Computed values

With r2SCAN+rVV10, we obtain for grumiplucite (Bi2HgS4) a formation energy per atom of -0.40 eV per atom.
With HSE06 hybrid DFT, we obtain for NiNb2O6 (P4_2/mnm) a calculated energy gap of 3.63 eV. Experimentally, NiNb2O6 (columbite-type orthorhombic, Pbcn) has a band gap of 2.2 eV.